Simulation summary

* Sc2MnFeO6 (space group Fm-3m): PET-OMat-S (machine-learned potential) (remark: without LO-TO splitting) highest optical phonon frequency at Γ 796 cm^-1
* RbYCdN$_2$ (space group Ima2, No. 46): PBEsol (remark: doubtful: the gap is so narrow that the bands may be inverted) hole effective mass m$_h$* harmonically averaged over directions 1.646 m_0
* Sr$_2$InTaN$_4$ (space group C2/m, No. 12): PBE cell volume per atom 14.5 Å3/atom
* TaNb$_2$CO$_2$ (space group Cm, No. 8), +1.5% uniaxial deformation along [010], cell otherwise fixed: PW91 density of electronic states g(E) within roughly 0.2 eV on either side of the Fermi level 0.525 states/eV per atom
* ordered TlCl$_{0.5}$I$_{0.5}$, free-standing 2D crystal, under an in-plane biaxial strain of +6%: PBE lowest optical-branch frequency at the BZ center (negative for an imaginary mode) -57.05 cm^-1
* Sc2AlN3 (space group I4/mmm), +2.4% biaxial strain in the (110) plane: PBE (remark: without LO-TO splitting) highest optical phonon frequency at Γ 659 cm^-1
* Ba2ZrTiO6 (space group P4/mmm), +1.5% uniaxial strain along [110]: PBEsol (remark: doubtful) conduction-band effective mass 0.68 m_0
* LiAgGa$_2$ (space group Fm-3m, No. 225): PBE (remark: without LO-TO splitting) highest optical phonon frequency at Γ 279 cm^-1
* ordered ZnGa$_{0.5}$Al$_{1.5}$O$_4$ (space group Cm, No. 8), under biaxial strain of -4.5% in the (010) plane: MACE-MPA-0 (machine-learned potential) cell volume per atom 10.0 Å3/atom
* sodium carbonate (Na$_2$CO$_3$) (space group P6$_3$/mmc, No. 194), +4.5% biaxial strain in (0001), no Poisson relaxation: PBE energy difference ΔE with respect to the unstrained lattice 19.13 meV/atom, average in-plane stress (tensile positive) 5.026 GPa
* lead bromide (PbBr$_2$) (space group P4$_2$/mnm, No. 136), under biaxial strain of -0.5% in the (001) plane: PBE hole effective mass m$_h$* harmonically averaged over directions 1.079 m_0
* ordered Cd$_{0.5}$Hg$_{0.5}$Te (space group R3m, No. 160): MACE-MPA-0 (machine-learned potential) cell volume per atom 36.9 Å3/atom
* Hg$_{11}$Ga$_4$P$_4$Cl$_{16}$ (space group C2/m, No. 12), -1% strain applied along the [001] axis: LDA (remark: doubtful) hole effective mass m$_h$* harmonically averaged over directions 7.212 m_0
* t-selenium, under biaxial strain of +0.5% in the (0001) plane: PBE+D3(BJ) (remark: without LO-TO splitting) highest optical phonon frequency at Γ 204 cm^-1; vs expt.: unstrained Se (trigonal, P3121): highest zone-centre phonon 237 cm⁻¹ (A1 Raman)
* bismuth bromide (BiBr$_3$) (space group P6$_3$22, No. 182), under biaxial strain of -3% in the (0001) plane: GLLB-SC hole effective mass m$_h$* harmonically averaged over directions 1.546 m_0
* ordered Zn$_{0.5}$Cd$_{0.5}$S$_{0.5}$Se$_{0.5}$ (space group Pm, No. 6), -2% strain applied along the [010] axis: PBE conduction-band effective mass 0.10 m_0